Simulation summary

MACE-MPA-0 (machine-learned potential) run on IrAl2 (space group P4/mmm), +1% biaxial strain in the (001) plane finished: volume per atom = 17.3 A^3/atom
PET-OMat-S (machine-learned potential) run on Ti3Nb2WN6 (space group Cmmm) finished: volume per atom = 10.3 A^3/atom